{"formula": "gaseous Sb(SH)2", "case": "name: bis(sulfanyl)antimony", "xc": "ωB97X-D3(BJ)", "ZPE [eV]": 0.506, "min. harmonic vib. freq. [cm^-1]": 116, "highest vibrational frequency in the harmonic approximation [cm^-1]": 2750}
{"formula": "gaseous WO2Me2", "case": "name: dimethyldioxotungsten", "xc": "ωB97X-D3(BJ)", "ZPE [eV]": 2.109}
{"formula": "gaseous RuBr3", "case": "name: ruthenium tribromide", "xc": "ωB97X-D3(BJ)", "ZPE [eV]": 0.068}
{"formula": "gaseous pyridazine⁺", "case": "doublet, cation of: pyridazine", "xc": "ωB97X-D3(BJ)", "ZPE [eV]": 2.102}
{"formula": "gaseous Co(OH)", "case": "name: hydroxocobalt", "xc": "ωB97X-D3(BJ)", "ZPE [eV]": 0.323}
{"formula": "gaseous BMe(OtBu)⁺", "case": "singlet, cation of: (tert-butoxo)(methyl)boron", "xc": "ωB97X-D3(BJ)", "ZPE [eV]": 4.535}
{"formula": "gaseous Ru(NMe2)2⁺", "case": "doublet, cation of: bis(dimethylamido)ruthenium", "xc": "ωB97X-D3(BJ)", "ZPE [eV]": 4.497}
{"formula": "gaseous GeCl3(OtBu)⁻", "case": "doublet, anion of: (tert-butoxy)trichlorogermane", "xc": "ωB97X-D3(BJ)", "ZPE [eV]": 3.521}
{"formula": "gaseous ZrF4(NHMe2)⁺", "case": "doublet, in loosely held pieces, cation of: (dimethylamine)tetrafluorozirconium", "xc": "ωB97X-D3(BJ)", "ZPE [eV]": 2.716}
{"formula": "gaseous Zn(NEtMe)", "case": "name: (ethylmethylamido)zinc", "xc": "ωB97X-D3(BJ)", "ZPE [eV]": 2.979}
{"formula": "gaseous TeCl(NH2)⁺", "case": "doublet, cation of: amidochlorotellurium", "xc": "ωB97X-D3(BJ)", "ZPE [eV]": 0.705, "min. harmonic vib. freq. [cm^-1]": 151, "highest vibrational frequency in the harmonic approximation [cm^-1]": 3674}
{"formula": "gaseous HCNH⁺", "case": "singlet, cation of: iminomethyl radical", "xc": "ωB97X-D3(BJ)", "ZPE [eV]": 0.766, "min. harmonic vib. freq. [cm^-1]": 697, "highest vibrational frequency in the harmonic approximation [cm^-1]": 3644}
{"formula": "gaseous SnH2(NH2)2⁻", "case": "doublet, anion of: diamidodihydridotin", "xc": "ωB97X-D3(BJ)", "remark": "the ion is at best metastable", "ZPE [eV]": 1.656}
{"formula": "gaseous CF3NO⁻", "case": "doublet, anion of: trifluoronitrosomethane", "xc": "ωB97X-D3(BJ)", "ZPE [eV]": 0.534, "min. harmonic vib. freq. [cm^-1]": 122, "highest vibrational frequency in the harmonic approximation [cm^-1]": 1334}
{"formula": "gaseous Si(CF3)2⁺", "case": "doublet, rearranged, cation of: bis(trifluoromethyl)silicon", "xc": "ωB97X-D3(BJ)", "ZPE [eV]": 0.780}
{"formula": "gaseous IrO2F", "case": "name: fluorodioxoiridium", "xc": "ωB97X-D3(BJ)", "ZPE [eV]": 0.205}
{"formula": "gaseous ZnEt2(NCMe)⁺", "case": "doublet, cation of: (acetonitrile)diethylzinc", "xc": "ωB97X-D3(BJ)", "ZPE [eV]": 4.764}
{"formula": "gaseous BMe2Br⁻", "case": "doublet, anion of: bromodimethylborane", "xc": "ωB97X-D3(BJ)", "remark": "the ion is at best metastable", "ZPE [eV]": 2.078}
{"formula": "gaseous Mo(SiMe3)F5⁺", "case": "doublet, rearranged, cation of: pentafluoro(trimethylsilyl)molybdenum", "xc": "ωB97X-D3(BJ)", "ZPE [eV]": 3.390}
{"formula": "gaseous TiCl(NH2)3", "case": "name: triamidochlorotitanium", "xc": "ωB97X-D3(BJ)", "ZPE [eV]": 2.092}
{"formula": "gaseous Ti(OiPr)4⁺", "case": "doublet, cation of: tetraisopropoxotitanium (TTIP)", "xc": "ωB97X-D3(BJ)", "ZPE [eV]": 10.744}
{"formula": "gaseous MoSCl4⁻", "case": "doublet, anion of: tetrachlorosulfidomolybdenum", "xc": "ωB97X-D3(BJ)", "ZPE [eV]": 0.191, "min. harmonic vib. freq. [cm^-1]": 54, "highest vibrational frequency in the harmonic approximation [cm^-1]": 625}
{"formula": "gaseous PtBr(CO)", "case": "name: bromo(carbonyl)platinum", "xc": "ωB97X-D3(BJ)", "ZPE [eV]": 0.244, "min. harmonic vib. freq. [cm^-1]": 63, "highest vibrational frequency in the harmonic approximation [cm^-1]": 2197}
{"formula": "gaseous GeMe2(NH2)⁻", "case": "singlet, anion of: amidodimethylgermanium", "xc": "ωB97X-D3(BJ)", "ZPE [eV]": 2.616}
{"formula": "gaseous Ru(dmbd)(CO)3⁺", "case": "doublet, cation of: tricarbonyl(2,3-dimethylbutadiene)ruthenium", "xc": "ωB97X-D3(BJ)", "ZPE [eV]": 4.648}
{"formula": "gaseous GaMe(NMe2)⁺", "case": "singlet, cation of: (dimethylamido)(methyl)gallium", "xc": "ωB97X-D3(BJ)", "ZPE [eV]": 3.245}
{"formula": "gaseous WI2⁻", "case": "sextet, anion of: tungsten diiodide", "xc": "ωB97X-D3(BJ)", "ZPE [eV]": 0.026}
{"formula": "gaseous MoO2Et", "case": "name: ethyldioxomolybdenum", "xc": "ωB97X-D3(BJ)", "ZPE [eV]": 1.918}
{"formula": "gaseous PtF5⁺", "case": "triplet, cation of: platinum pentafluoride", "xc": "ωB97X-D3(BJ)", "ZPE [eV]": 0.320, "min. harmonic vib. freq. [cm^-1]": 156, "highest vibrational frequency in the harmonic approximation [cm^-1]": 750}
{"formula": "gaseous Se(OH)2", "case": "name: dihydroxoselenium", "xc": "ωB97X-D3(BJ)", "ZPE [eV]": 0.779, "min. harmonic vib. freq. [cm^-1]": 278, "highest vibrational frequency in the harmonic approximation [cm^-1]": 3843}
{"formula": "gaseous SiEt2⁺", "case": "doublet, cation of: diethylsilicon", "xc": "ωB97X-D3(BJ)", "ZPE [eV]": 3.561}
{"formula": "gaseous Pt(C2H4)(CO)3⁻", "case": "doublet, in loosely held pieces, anion of: tricarbonyl(ethylene)platinum", "xc": "ωB97X-D3(BJ)", "ZPE [eV]": 2.026}